First-principles data

formula & symmetry & case & theory & result \\
\hline
W$_2$NbSi$_6$ & Fmmm, orthorhombic & +2% uniaxial strain along [001], other dimensions held & GGA-PBEsol & average distance from each atom to its closest neighbor 2.628 angstrom; shortest bond length from W to its first coordination sphere 2.629 angstrom; first-shell W bond distance (max.) 2.682 angstrom \\
AuCu5Sn6 & P-3m1 & at 4 GPa & r²SCAN & lattice parameter along the a axis 4.122 angstrom; c-axis length 15.14 angstrom; volumetric mass density 9.148 g/cm^3; average distance from each atom to its closest neighbor 2.581 angstrom; shortest bond length from Sn to its first coordination sphere 2.663 angstrom; first-shell Sn bond distance (max.) 2.792 angstrom \\